Computed values

Within N12, the Sb_Cd defect in CdZn4SeTe4 (Cm) (1/5 substitution) is found to have a total spin moment m_s of the cell of 0.985 Bohr magnetons and a maximum site-projected spin moment of 0.222 Bohr magnetons. Ti3Co2Ni (C2/c) was studied in DFT (PBEsol), where its electronic density of states near the Fermi level (within about 0.4 eV) equals 0.741 states/eV per atom and its formation energy referenced to the Immm phases of TiCo and TiNi equals -1.309 meV atom⁻¹.